Computed values

- Na6S2O9 (I4/mmm), Se substitutional on O (SeO) (6-fold site), 1 in every 18 substituted: DFT (r2SCAN) a-axis length 6.926 angstrom, c-axis length 9.760 angstrom, mean dopant–neighbour distance over the 6 closest atoms 2.629 angstrom, change in average atomic volume 6.013 %
- Sr2Au2Sn (C2/m): DFT (r2SCAN) average volume per atom 27.5 Å³/atom
- Cs2SnCl2I2 (100) (I4/mmm), 5.5 Å thick film: DFT (r2SCAN) calculated energy band gap 3.07 eV [experiment: bulk Cs2SnCl2I2 (I4/mmm): optical gap = 2.62 eV (powder, diffuse reflectance)]
- RbK2Mn2F7 (I4/mmm), Fe substitutional on Mn (FeMn), 1 in every 4 substituted: r2SCAN+rVV10 (remark: not the ground state) net spin magnetic moment per cell 19 μ_B, largest single-site spin moment (m_max) 4.396 μ_B
- La4Pd2Ag5 (100) (P2/m), 14.8 Å thick film: DFT (r2SCAN) vacuum work function 3.50 eV
- BaPb4Te2S3 (Imm2): DFT (PBEsol) average electron effective mass 0.21 mₑ
- Ge5Si4C (Cm), neutral interstitial Si (Si_i), 30-atom supercell: DFT (r2SCAN) maximum displacement of a host atom from its unrelaxed position 1.745 angstrom
- AgC4N3 (Ima2), Rh substitutional on Ag (RhAg), Rh doping level: 16.7%: rVV10 (remark: doubtful: the cell isn't fully relaxed) net spin magnetic moment per cell 2 μ_B, largest single-site spin moment (m_max) 1.369 μ_B
- BaSnF6 (Fm-3m), neutral F vacancy, 32-atom cell: DFT (PBEsol) calculated widest gap in the density of states around EF 3.033 eV, calculated energy gap between occupied and unoccupied states 0.491 eV
- IrCoPtAl (P4mm): hybrid DFT (HSE06) magnetization M 0.63 μB per atom
- Sc3Se2S (Immm), (100) surface, 9.4 Å film: DFT (LDA) vacuum work function 3.41 eV
- Y3Ir2RhZn3 (P-62m): PET-OMAD-S (machine-learned potential) elastic stiffness c44 53.54 GPa, ν (Hill average) 0.339
- Cr4Rh4Ni5 (110) (I4/m), 13.0 Å thick film: r2SCAN+rVV10 density of electronic states g(E) within roughly 0.2 eV on either side of the Fermi level 1.016 states/eV per atom, DOS spin polarization near EF 42.42 %, largest single-site spin moment (m_max) 3.200 μ_B
- Co5GeSi4 (P4/m): BEEF-vdW (remark: doubtful: it includes the strain energy of another functional's geometry) E_f -0.28 eV atom⁻¹
- FePt2 (101) (I4/mmm), 13.2 Å thick film: DFT (r2SCAN) surface energy per unit area 2.06 J/m2
- CdSnTe2 (P4/mmm): RPA@r2SCAN enthalpy of mixing ΔH_mix from the Fm-3m end members SnTe and CdTe -5.152 meV/atom